Simulation summary

optB88-vdW//r²SCAN+rVV10 predicts that the reaction Co(C5H5)* + H2 → CoH* + CpH on amorphous Al2O3 with 7.2 OH per nm², carrying the product of O-H* + CoCp2 → O-Co(C5H5)* + CpH (1.11 nm² cell) (remark: not checked against measurements; its electronic state is in doubt; one patch of a glass that a learned potential made; the precursor's own reaction is doubtful; the reference surface isn't in its lowest form; the reference surface relaxed to a lower form; the slab has a lower form; the surface rearranged as it relaxed) has a reaction energy (from the separated reactants to the adsorbed products) of 0.10 eV, a reaction energy (from the separated reactants to the separated products) of 1.20 eV and a desorption energy of the gaseous product of 1.10 eV.
rev-vdW-DF2//r²SCAN+rVV10 predicts that the reaction N-H* + MoOCl4 → N-MoCl4(OH)* on α-cristobalite SiO2(101) with 4.9 NH2 per nm² (1.63 nm² cell) (remark: not checked against measurements; includes a surface proton's move; other bonds change too; the slab has a lower form; the surface is metastable, as it has a lower form) has a reaction energy (from the separated reactants to the adsorbed products) of 0.20 eV.
r²SCAN+rVV10 predicts that HfCl4 adsorbed on a full inhibitor layer of trimethoxy(propyl)silane (bound by Si(nPr)(OMe)3 → SiC6H15O3* + ½ H2; 1.4 per nm²), less one molecule per cell, on clean Co(0001) (simulation cell cross-section 1.47 nm²) (remark: the inhibitors move aside, over an unknown barrier) has a shortest distance from the molecule's Cl to the surface's Co of 2.40 Å, a shortest distance from the molecule's Hf to an inhibitor's O of 2.16 Å, a shortest distance from the molecule's Hf to the surface's Co of 2.55 Å, a height of the precursor's Hf above the undisturbed layer's top heavy atom of -1.6 Å and a net Bader charge of the adsorbed molecule of -0.34 e.
transition-state theory on rev-vdW-DF2//r²SCAN+rVV10 gives the reaction [C4H9S]* + Ru(acac)2(CO)2 → acac* + [C4H9S]Ru(acac)(CO)2 (Ru(acac)2(CO)2 = bis(acetylacetonato)dicarbonylruthenium) at a full inhibitor layer of butanethiol (bound by BuSH → C4H9S* + ½ H2; 6.1 per nm²), less one molecule per cell, on clean Cu(111) (surface cell area 1.48 nm², p = 10 Pa) (remark: not checked against measurements; a lower path may exist; a surface atom is drawn up, over an unknown barrier; an inhibitor lifts off the surface, over an unknown barrier; from a constrained structure, not a true saddle; with estimated vibrations) a Arrhenius activation energy of the reaction from the adsorbed state (250 °C) of 4.47 eV, a log10 of the rate constant of the reaction from the adsorbed state in s⁻¹ (250 °C) of -30.2 and a log10 of the reaction probability per collision (250 °C) of -42.4.
transition-state theory on optB88-vdW//r²SCAN+rVV10 gives the reaction Si-H* + MoCl5 → Si-MoCl4* + HCl on OH- and H-passivated Si(100)-(2×1) with one of each on every dimer and the OH groups lined up on a single side of the row (surface cell area 1.18 nm², p = 10 Pa) (remark: r2SCAN+rVV10 missed its lab check on sticking probabilities; a lower path may exist; a lower, reacted state exists; includes a surface proton's move; with estimated vibrations) a log10 of the rate constant of the reaction from the adsorbed state in s⁻¹ (250 °C) of 0.2.
r²SCAN+rVV10 predicts that the reaction C3H4F3S* → C3H4F3* + S* at a full inhibitor layer of CF3C2H4SH (bound by CF3C2H4SH → C3H4SF3* + ½ H2; 6.1 per nm²) on clean W(110) (simulation cell cross-section 1.48 nm²) (remark: this method missed its lab check on layers' densities and losses; the products may lie far above their lowest places) has a reaction energy (to the adsorbed products) of -0.46 eV.
transition-state theory on optB88-vdW//r²SCAN+rVV10 gives the reaction [C4H12NSi]* + Ru(tmm)(CO)3 → [C4H12NSi]Ru(tmm)(CO)2* + CO (Ru(tmm)(CO)3 = tricarbonyl(trimethylenemethane)ruthenium) at a full inhibitor layer of bis(dimethylamino)dimethylsilane (bound by SiMe2(NMe2)2 + H* → SiC4H12N* + C2H7N; 2.0 per nm²) on amorphous MoO3, OH coverage 4.1 nm⁻² (native MoOx model) (surface cell area 1.46 nm², p = 10 Pa) (remark: not checked against measurements; an unconfirmed saddle; one patch of a glass that a learned potential made; with estimated vibrations) a Arrhenius activation energy of the reaction from the adsorbed state (250 °C) of 1.71 eV, a log10 of the rate constant of the reaction from the adsorbed state in s⁻¹ (250 °C) of -3.3, a log10 of the reverse rate constant in s⁻¹ (250 °C) of 4.4 and a log10 of the reaction probability per collision (250 °C) of -14.6.
transition-state theory on rev-vdW-DF2//r²SCAN+rVV10 predicts that the reaction Ru(PhEt)* + H2 → RuH(PhEt)* + H* (with that H on an atom that held the fragment) on amorphous WO3 with 4.1 OH per nm² (a model of tungsten's native oxide), carrying the product of Ru(PhEt)(Et-chd) → Ru(PhEt)* + Et-chd (surface cell area 1.46 nm², p = 10 Pa) (remark: not checked against measurements; a lower path may exist; its electronic state is in doubt; one patch of a glass that a learned potential made; the precursor's own reaction is doubtful; the product can fall back, so it assumes a further step that takes 1 s) has a log10 of the net rate per site in s⁻¹, ignoring competing reactions (150 °C) of -9.5, a log10 of the net rate per site in s⁻¹, ignoring competing reactions (250 °C) of -9.8, a log10 of the net rate per site in s⁻¹, ignoring competing reactions (350 °C) of -10.0 and a log10 of the net rate per site in s⁻¹, ignoring competing reactions (450 °C) of -10.1.
r²SCAN+rVV10 gives the reaction C6H15O3Si* + H2 → Si(nPr)(OMe)3 + H* at a full inhibitor layer of trimethoxy(propyl)silane (bound by Si(nPr)(OMe)3 → SiC6H15O3* + ½ H2; 1.8 per nm²) on clean Pt(111) (simulation cell cross-section 1.67 nm²) (remark: this method missed its lab check on layers' densities and losses) a reaction energy (from the separated reactants to the adsorbed products) of -0.83 eV, a reaction energy (from the separated reactants to the separated products) of 0.48 eV and a desorption energy of the gaseous product of 1.31 eV.
r²SCAN+rVV10 gives MoF6 adsorbed on Mo(110), with half a layer of O in threefold hollows (2×1) (1.12 nm² cell) (remark: includes a rearrangement of the surface) a change in the cell's dipole moment on adsorption (positive if its positive end points outward) of -0.54 e Å, a change in work function on adsorption of 0.87 eV, a zero-point correction to the adsorption energy of -0.02 eV and a harmonic entropy of adsorption (250 °C, 1 bar) of -156 J/(mol K).
transition-state theory on optB88-vdW//r²SCAN+rVV10 gives the reaction Ru(tmm)(CO)3 → Ru(tmm)(CO)2* + CO* (with further changes of bonds; Ru(tmm)(CO)3 = tricarbonyl(trimethylenemethane)ruthenium) on clean CoSi2(111) terminated by a Si-Co-Si trilayer (surface cell area 1.10 nm², p = 10 Pa) (remark: r2SCAN+rVV10 missed its lab check on sticking probabilities; a higher saddle may lie on the way; a lower path may exist; a lower, reacted state exists; includes a rearrangement of the surface; the adsorbed molecule has a nearly broken bond) a Arrhenius activation energy of the reaction from the adsorbed state (250 °C) of 0.95 eV, a log10 of the rate constant of the reaction from the adsorbed state in s⁻¹ (250 °C) of 4.3 and a log10 of the forward rate per site in s⁻¹, ignoring the reverse reaction (250 °C) of 3.9.
transition-state theory on optB88-vdW//r²SCAN+rVV10 predicts that the reaction Ge-H* + Si2H6 → Ge-SiH2(SiH3)* + H2 on Ge(100)-(2×1), with one H on each dimer atom (1.28 nm² cell, gas at 10 Pa) (remark: r2SCAN+rVV10 missed its lab check on sticking probabilities; other bonds change too) has a log10 of the net rate per site in s⁻¹, ignoring competing reactions (150 °C) of -11.9, a log10 of the net rate per site in s⁻¹, ignoring competing reactions (250 °C) of -9.3, a log10 of the net rate per site in s⁻¹, ignoring competing reactions (350 °C) of -7.5 and a log10 of the net rate per site in s⁻¹, ignoring competing reactions (450 °C) of -6.2.
r²SCAN+rVV10 gives MoOCl4 adsorbed on OH-terminated wurtzite ZnO(0001) with a bridging hydroxyl density of 5.6 nm⁻² (simulation cell cross-section 1.08 nm²) (remark: not checked against measurements; a lower, reacted state exists; includes a rearrangement of the surface; the polar slab has an unscreened field) a molecular adsorption energy (negative if bound) of -3.56 eV.
transition-state theory on rev-vdW-DF2//r²SCAN+rVV10 predicts that the reaction [C2H5O]* + HfCl4 → Cl* + [C2H5O]HfCl3 at a full inhibitor layer of ethanol (bound by EtOH → C2H5O* + ½ H2; 5.7 per nm²) on bare Ru(0001) (1.57 nm² cell, gas at 10 Pa) (remark: not checked against measurements; a lower path may exist; from a constrained structure, not a true saddle; the top may be a constrained point on the way into the layer; with estimated vibrations) has a log10 of the rate constant of the reaction from the adsorbed state in s⁻¹ (250 °C) of 9.0.
r²SCAN+rVV10 predicts that H2O adsorbed on a full inhibitor layer of butylphosphonic acid (bound by BuPO3H2 → PC4H10O3* + H*; 2.8 per nm²) on wurtzite CoO(0001) with 5.7 bridging OH per nm² (a model of cobalt's native oxide) (1.40 nm² cell) (remark: includes a rearrangement of the surface) has a shortest distance from the molecule's O to the surface's Co of 2.14 Å, a shortest distance from the molecule's H to the surface's O of 1.82 Å, a shortest distance from the molecule's O to the surface's H of 2.12 Å and a net Bader charge of the adsorbed molecule of 0.02 e.
r²SCAN+rVV10 predicts that the reaction MoO2Cl2 → MoO2Cl* + Cl* on bare (010) surface plane of NiSi (Pnma indexing, shortest cell edge along b) (simulation cell cross-section 1.13 nm²) (remark: not checked against measurements; the slab has a lower form) has a reaction energy (from the separated reactants to the adsorbed products) of -3.69 eV.
optB88-vdW//r²SCAN+rVV10 predicts that the reaction MoO2(acac)* + H2 → MoHO(OH)(acac)* on MoO2(acac)2-exposed amorphous TiO2 (4.1 OH·nm⁻²) carrying O-MoO2(acac)* from reaction with O-H*, with Hacac released (simulation cell cross-section 1.46 nm²) (remark: not checked against measurements; one patch of a glass that a learned potential made; the precursor's own reaction is doubtful) has an activation barrier (from the adsorbed state) of 2.03 eV, a transition-state energy (relative to the separated reactants) of 1.90 eV and a reaction energy (from the separated reactants to the adsorbed products, with the surface annealed) of 0.93 eV.
transition-state theory on rev-vdW-DF2//r²SCAN+rVV10 predicts that the reaction RuCpEt(CO)2 → C9H9O2Ru* + H* (by C-H scission, with the H going to the surface's N; RuCpEt(CO)2 = dicarbonyl(cyclopentadienyl)(ethyl)ruthenium) on bare (100) face of TiN (surface cell area 1.16 nm², p = 10 Pa) (remark: this method missed its lab check on sticking probabilities; with estimated vibrations) has a log10 of the rate constant of the reaction from the adsorbed state in s⁻¹ (250 °C) of -0.7.
RPBE//r²SCAN+rVV10 predicts that the reaction Hf(NMe2)4 → Hf(NMe2)3* + NMe2* (Hf(NMe2)4 = tetrakis(dimethylamido)hafnium) on bare tetragonal W2N(001), of the β-Mo2N type (1.46 nm² cell) (remark: not checked against measurements; its electronic state is in doubt; the slab has a lower form) has a reaction energy (from the separated reactants to the adsorbed products) of -0.39 eV.
transition-state theory on ωB97M-V//r²SCAN+rVV10 gives HfCl4 adsorbed on a full inhibitor layer of butyl(dimethylamino)dimethylsilane (bound by SiMe2(nBu)(NMe2) + H* → SiC6H15* + C2H7N; 2.5 per nm²), less one molecule per cell, on amorphous HfO2 with 6.7×10¹⁴ OH/cm² (surface cell area 1.19 nm², p = 10 Pa) (remark: not checked against measurements; one patch of a glass that a learned potential made; with estimated vibrations) a log10 of the equilibrium fractional coverage by the intact molecule, ignoring reactions (250 °C) of 0.0.
r²SCAN+rVV10 predicts that the reaction [C6H6N]* + Ru(tmm)(CO)3 → [C6H6N]Ru(tmm)(CO)2* + CO (Ru(tmm)(CO)3 = tricarbonyl(trimethylenemethane)ruthenium) at a full inhibitor layer of aniline (bound by aniline → C6H6N* + ½ H2; 3.0 per nm²), less one molecule per cell, on clean Rh(111) (simulation cell cross-section 0.99 nm²) (remark: not checked against measurements; r2SCAN+rVV10's magnetism here may be an artefact) has a reaction energy (from the separated reactants to the adsorbed products) of -1.65 eV and a reaction energy (from the separated reactants to the separated products) of 0.21 eV.
transition-state theory on ωB97M-V//r²SCAN+rVV10 predicts that the reaction [C8H17O3P]H* + HfCl4 → [C8H17O3P]HfCl3* + HCl at a full inhibitor layer of octylphosphonic acid (bound by OctPO3H2 + NH2* → PC8H18O3* + NH3; 4.3 per nm²), less one molecule per cell, on amorphous Si3N4 with surface densities of 4.3 NH2 and 4.3 NH per nm² (surface cell area 1.16 nm², p = 10 Pa) (remark: not checked against measurements; a chelated product may be lower; from a constrained structure, not a true saddle; its edge-sharing tetrahedra may be unusually reactive; one patch of a glass that a learned potential made; the reference layer relaxed to a lower form; the separated products may be too high; the slab has a lower form; the top may be a constrained point on the way into the layer; with estimated vibrations) has a log10 of the net rate per site in s⁻¹, ignoring competing reactions (150 °C) of 1.3, a log10 of the net rate per site in s⁻¹, ignoring competing reactions (250 °C) of 0.9 and a log10 of the net rate per site in s⁻¹, ignoring competing reactions (350 °C) of 0.7.
rev-vdW-DF2//r²SCAN+rVV10 gives MoCl5 adsorbed on a full inhibitor layer of 3-hexyne (bound by hexyne → C6H9* + ½ H2; 3.2 per nm²) on clean c-TaN(100), distorted (simulation cell cross-section 1.54 nm²) (remark: not checked against measurements; its electronic state is in doubt; the adsorbed precursor is ionized, so this holds only at about one per cell; the ideal slab's distortion is peculiar to this cell) a molecular adsorption energy (negative if bound) of -1.41 eV.
rev-vdW-DF2//r²SCAN+rVV10 gives the reaction MoOF3* + H2 → MoHF3(OH)* on amorphous Ta2O5 with an OH density of 4.7 per nm², holding the product of O-H* + MoOF4 → O-MoOF3* + HF (simulation cell cross-section 1.27 nm²) (remark: not checked against measurements; one patch of a glass that a learned potential made; the precursor's own reaction is doubtful; the slab has a lower form) an activation barrier (from the adsorbed state) of 2.26 eV, a transition-state energy (relative to the separated reactants) of 2.20 eV and a reaction energy (from the separated reactants to the adsorbed products) of 1.14 eV.
transition-state theory on optB88-vdW//r²SCAN+rVV10 predicts that the reaction [C4H9S]* + Hf(NMe2)4 → NMe2* + [C4H9S]Hf(NMe2)3 (Hf(NMe2)4 = tetrakis(dimethylamido)hafnium) at a full inhibitor layer of butanethiol (bound by BuSH → C4H9S* + H*; 2.5 per nm²), less one molecule per cell, on bare (100) face of TiC (surface cell area 1.21 nm², p = 10 Pa) (remark: not checked against measurements; crowded by its periodic images; from a constrained structure, not a true saddle; with estimated vibrations) has a Arrhenius activation energy of the reaction from the adsorbed state (250 °C) of 1.46 eV and a log10 of the rate constant of the reaction from the adsorbed state in s⁻¹ (250 °C) of -1.0.
transition-state theory on HSE06-D3(BJ)//r²SCAN+rVV10 predicts that the reaction Ru(tmm)(CO)3 → RuC7H6O3* (in which the surface's O-H bond parts; Ru(tmm)(CO)3 = tricarbonyl(trimethylenemethane)ruthenium) at a full inhibitor layer of aniline (bound by aniline + OH* → C6H6N* + H2O; 3.3 per nm²) on hydroxylated hexagonal La2O3(0001), with 10.0 OH per nm² (1.20 nm² cell, gas at 10 Pa) (remark: not checked against measurements; the inhibitors move aside, over an unknown barrier; the slab has a lower form; the surface has many forms, and lower ones may exist; with estimated vibrations) has a Arrhenius activation energy of the reaction from the adsorbed state (250 °C) of 1.90 eV, a log10 of the rate constant of the reaction from the adsorbed state in s⁻¹ (250 °C) of -6.0 and a log10 of the reaction probability per collision (250 °C) of -17.6.
transition-state theory on optB88-vdW//r²SCAN+rVV10 (no better than guessing on published processes) gives the initial uptake of (2,4-dimethylpentadienyl)(ethylcyclopentadienyl)ruthenium with no inhibitor on clean Ru(0001) vs. amorphous TiO2 with 4.1 OH/nm² (precursor gas at 10 Pa) (remark: r2SCAN+rVV10 missed its lab check on sticking probabilities; first steps on ideal surfaces, not a film's selectivity; one patch of a glass that a learned potential made; this approach missed its lab check on selectivity; uptake on Ru(0001) may be too high; uptake on TiO2 is rough) a log10 of the uptake rate on Ru(0001) over that on TiO2 (250 °C) of 0.1 and a log10 of the uptake rate on Ru(0001) over that on TiO2 (350 °C) of 0.3.